Simulation summary

[DFT-r2SCAN] orthorhombic KMg(NH)(NH2) in Pnma: rms vibrational amplitude of N in the a direction at 298 K = 0.154 Å, square root of the b-axis mean-square displacement of N at 298 K = 0.126 Å, rms thermal displacement of N atoms parallel to c at 298 K = 0.140 Å, rms vibrational amplitude of H in the a direction at 298 K = 0.243 Å, square root of the b-axis mean-square displacement of H at 298 K = 0.219 Å, rms thermal displacement of H atoms parallel to c at 298 K = 0.228 Å
[r2SCAN+rVV10] monoclinic KNdGeS4 in P2_1: rms vibrational amplitude of Ge in the a direction at 298 K = 0.096 Å, square root of the b-axis mean-square displacement of Ge at 298 K = 0.105 Å, rms thermal displacement of Ge atoms parallel to c at 298 K = 0.110 Å, rms vibrational amplitude of S in the a direction at 298 K = 0.114 Å, square root of the b-axis mean-square displacement of S at 298 K = 0.129 Å, rms thermal displacement of S atoms parallel to c at 298 K = 0.117 Å
[r2SCAN+U] gasparite-(Ce) (cerium arsenate): rms vibrational amplitude of O in the a direction at 298 K = 0.097 Å, square root of the b-axis mean-square displacement of O at 298 K = 0.104 Å, rms thermal displacement of O atoms parallel to c at 298 K = 0.099 Å
[r2SCAN+U] PbCrO(BO3) in Pnma: rms vibrational amplitude of B in the a direction at 298 K = 0.081 Å, square root of the b-axis mean-square displacement of B at 298 K = 0.066 Å, rms thermal displacement of B atoms parallel to c at 298 K = 0.075 Å, rms vibrational amplitude of O in the a direction at 298 K = 0.096 Å, square root of the b-axis mean-square displacement of O at 298 K = 0.068 Å, rms thermal displacement of O atoms parallel to c at 298 K = 0.084 Å
[DFT-r2SCAN] monoclinic Rb2Zn3O4 in C2/c: rms vibrational amplitude of O in the a direction at 298 K = 0.098 Å, square root of the b-axis mean-square displacement of O at 298 K = 0.103 Å, rms thermal displacement of O atoms parallel to c at 298 K = 0.092 Å
[DFT-r2SCAN] orthorhombic SrMg2O3 in Immm: rms vibrational amplitude of Sr in the a direction at 298 K = 0.081 Å, square root of the b-axis mean-square displacement of Sr at 298 K = 0.084 Å, rms thermal displacement of Sr atoms parallel to c at 298 K = 0.079 Å, rms vibrational amplitude of Mg in the a direction at 298 K = 0.070 Å, square root of the b-axis mean-square displacement of Mg at 298 K = 0.065 Å, rms thermal displacement of Mg atoms parallel to c at 298 K = 0.066 Å
[r2SCAN+U] orthorhombic Sr2FeGaO5 in Cmc2_1: rms vibrational amplitude of Ga in the a direction at 298 K = 0.065 Å, square root of the b-axis mean-square displacement of Ga at 298 K = 0.082 Å, rms thermal displacement of Ga atoms parallel to c at 298 K = 0.074 Å, rms vibrational amplitude of O in the a direction at 298 K = 0.085 Å, square root of the b-axis mean-square displacement of O at 298 K = 0.092 Å, rms thermal displacement of O atoms parallel to c at 298 K = 0.085 Å
[DFT-r2SCAN] orthorhombic LaNi2In in Pmma: rms vibrational amplitude of In in the a direction at 298 K = 0.099 Å, square root of the b-axis mean-square displacement of In at 298 K = 0.092 Å, rms thermal displacement of In atoms parallel to c at 298 K = 0.101 Å
[r2SCAN+U] rhombohedral Ni2FeAsO6 in R3: rms thermal displacement of O atoms parallel to c at 298 K = 0.070 Å, square root of the mean-square displacement (MSD) of O along an axis normal to c at 298 K = 0.065 Å
[r2SCAN+U] monoclinic chromium(II,III) fluoride in C2/c: rms vibrational amplitude of Cr in the a direction at 298 K = 0.100 Å, square root of the b-axis mean-square displacement of Cr at 298 K = 0.081 Å, rms thermal displacement of Cr atoms parallel to c at 298 K = 0.081 Å, rms vibrational amplitude of F in the a direction at 298 K = 0.135 Å, square root of the b-axis mean-square displacement of F at 298 K = 0.115 Å, rms thermal displacement of F atoms parallel to c at 298 K = 0.129 Å
[DFT-r2SCAN] tetragonal CsRb2SiF7 in P4/mbm: rms thermal displacement of Cs atoms parallel to c at 298 K = 0.128 Å, square root of the mean-square displacement (MSD) of Cs along an axis normal to c at 298 K = 0.154 Å, rms thermal displacement of Rb atoms parallel to c at 298 K = 0.124 Å, square root of the mean-square displacement (MSD) of Rb along an axis normal to c at 298 K = 0.139 Å, rms thermal displacement of Si atoms parallel to c at 298 K = 0.102 Å, square root of the mean-square displacement (MSD) of Si along an axis normal to c at 298 K = 0.109 Å
[DFT-r2SCAN] orthorhombic ordered Na0.5Li1.5Si3 in Pnma: rms vibrational amplitude of Si in the a direction at 298 K = 0.089 Å, square root of the b-axis mean-square displacement of Si at 298 K = 0.088 Å, rms thermal displacement of Si atoms parallel to c at 298 K = 0.088 Å
[DFT-r2SCAN] geikielite (magnesium titanate) in R-3: rms thermal displacement of Mg atoms parallel to c at 298 K = 0.073 Å, square root of the mean-square displacement (MSD) of Mg along an axis normal to c at 298 K = 0.071 Å, rms thermal displacement of Ti atoms parallel to c at 298 K = 0.061 Å, square root of the mean-square displacement (MSD) of Ti along an axis normal to c at 298 K = 0.061 Å, rms thermal displacement of O atoms parallel to c at 298 K = 0.073 Å, square root of the mean-square displacement (MSD) of O along an axis normal to c at 298 K = 0.069 Å
[r2SCAN+U] LiCo(SO4)F in P-1: rms vibrational amplitude of Li in the a direction at 298 K = 0.110 Å, square root of the b-axis mean-square displacement of Li at 298 K = 0.122 Å, rms thermal displacement of Li atoms parallel to c at 298 K = 0.153 Å, rms vibrational amplitude of Co in the a direction at 298 K = 0.085 Å, square root of the b-axis mean-square displacement of Co at 298 K = 0.087 Å, rms thermal displacement of Co atoms parallel to c at 298 K = 0.081 Å
[DFT-r2SCAN] monoclinic La4Al2O9 in P2_1/c: rms vibrational amplitude of La in the a direction at 298 K = 0.068 Å, square root of the b-axis mean-square displacement of La at 298 K = 0.070 Å, rms thermal displacement of La atoms parallel to c at 298 K = 0.075 Å, rms vibrational amplitude of Al in the a direction at 298 K = 0.068 Å, square root of the b-axis mean-square displacement of Al at 298 K = 0.067 Å, rms thermal displacement of Al atoms parallel to c at 298 K = 0.068 Å
[r2SCAN+U] trigonal Ba3Nb2MoO9 in P-3m1: rms thermal displacement of O atoms parallel to c at 298 K = 0.080 Å, square root of the mean-square displacement (MSD) of O along an axis normal to c at 298 K = 0.080 Å
[DFT-r2SCAN] hexagonal ScMnGe in P-62m: rms thermal displacement of Sc atoms parallel to c at 298 K = 0.076 Å, square root of the mean-square displacement (MSD) of Sc along an axis normal to c at 298 K = 0.080 Å, rms thermal displacement of Mn atoms parallel to c at 298 K = 0.090 Å, square root of the mean-square displacement (MSD) of Mn along an axis normal to c at 298 K = 0.076 Å, rms thermal displacement of Ge atoms parallel to c at 298 K = 0.071 Å, square root of the mean-square displacement (MSD) of Ge along an axis normal to c at 298 K = 0.080 Å
[DFT-r2SCAN] D019 WIr3 in P63/mmc: rms thermal displacement of W atoms parallel to c at 298 K = 0.046 Å, square root of the mean-square displacement (MSD) of W along an axis normal to c at 298 K = 0.045 Å, rms thermal displacement of Ir atoms parallel to c at 298 K = 0.047 Å, square root of the mean-square displacement (MSD) of Ir along an axis normal to c at 298 K = 0.046 Å
[r2SCAN+U] orthorhombic YCrGeO5 in Pbam: rms vibrational amplitude of Ge in the a direction at 298 K = 0.054 Å, square root of the b-axis mean-square displacement of Ge at 298 K = 0.054 Å, rms thermal displacement of Ge atoms parallel to c at 298 K = 0.055 Å, rms vibrational amplitude of O in the a direction at 298 K = 0.079 Å, square root of the b-axis mean-square displacement of O at 298 K = 0.077 Å, rms thermal displacement of O atoms parallel to c at 298 K = 0.065 Å
[DFT-r2SCAN] BiMg2InO6 in R3: rms thermal displacement of O atoms parallel to c at 298 K = 0.078 Å, square root of the mean-square displacement (MSD) of O along an axis normal to c at 298 K = 0.072 Å
[r2SCAN+rVV10] monoclinic FeTaTe3 in P2_1/m: rms vibrational amplitude of Te in the a direction at 298 K = 0.102 Å, square root of the b-axis mean-square displacement of Te at 298 K = 0.096 Å, rms thermal displacement of Te atoms parallel to c at 298 K = 0.097 Å
[r2SCAN+U] Ni3PtO2(BO3)2 in C2/m: rms vibrational amplitude of Ni in the a direction at 298 K = 0.065 Å, square root of the b-axis mean-square displacement of Ni at 298 K = 0.067 Å, rms thermal displacement of Ni atoms parallel to c at 298 K = 0.063 Å, rms vibrational amplitude of Pt in the a direction at 298 K = 0.049 Å, square root of the b-axis mean-square displacement of Pt at 298 K = 0.048 Å, rms thermal displacement of Pt atoms parallel to c at 298 K = 0.048 Å
[r2SCAN+U] monoclinic chromium(II) phosphate in P2_1/c: rms vibrational amplitude of Cr in the a direction at 298 K = 0.086 Å, square root of the b-axis mean-square displacement of Cr at 298 K = 0.075 Å, rms thermal displacement of Cr atoms parallel to c at 298 K = 0.092 Å, rms vibrational amplitude of P in the a direction at 298 K = 0.070 Å, square root of the b-axis mean-square displacement of P at 298 K = 0.066 Å, rms thermal displacement of P atoms parallel to c at 298 K = 0.068 Å
[DFT-r2SCAN] CaAlSiO4(OH) in P212121: rms vibrational amplitude of Ca in the a direction at 298 K = 0.078 Å, square root of the b-axis mean-square displacement of Ca at 298 K = 0.073 Å, rms thermal displacement of Ca atoms parallel to c at 298 K = 0.062 Å, rms vibrational amplitude of Al in the a direction at 298 K = 0.057 Å, square root of the b-axis mean-square displacement of Al at 298 K = 0.068 Å, rms thermal displacement of Al atoms parallel to c at 298 K = 0.061 Å